1. (11-20) Ge1 Sn1 Te2 surface (No. 160), 6.4 Å film: DFT (PBEsol) ionisation energy 4.61 eV
2. (100) beta-NaFeO2-type magnesium silicon nitride surface, 5.3 Å film: DFT (PBE) ionisation energy 4.82 eV
3. (110) Bi1 Li1 Mg1 surface (No. 216), 9.3 Å film: rSCAN (remark: doubtful: the cells may differ in a second way, such as a distortion that only some of them made, so their differences needn't come from the stated change) ionisation energy 4.38 eV
4. BNbO4 (I41/amd), (110) surface, 6.6 Å film: DFT (PBEsol) ionisation energy 7.88 eV
5. (110) aluminium nitride surface (No. 216), 6.2 Å film: DFT (PBE) ionisation energy 5.70 eV [measured: AlN (P63mc): ionisation energy 9.5 eV (air-exposed epitaxial film, unchanged after sputter and anneal, synchrotron ARUPS)]
6. Mo1 Se1 Te1 (No. 186), sheet, 2 layers: DFT-LDA (remark: doubtful) ionisation energy 5.69 eV
7. Bi2 Ge1 Te4 (No. 166), sheet, 2 layers: HSEsol ionisation energy 5.36 eV
8. (010) As2 Ga3 P1 surface (No. 44), 18.0 Å film: DFT-LDA ionisation energy 5.01 eV